Calculated properties

alpha-domeykite (Cu$_3$As), -0.75% uniaxial strain along [001] by PET-OMAD-S (machine-learned potential) => energy relative to the unstrained structure 0.233 meV atom⁻¹, uniaxial stress (tension positive) -0.741 GPa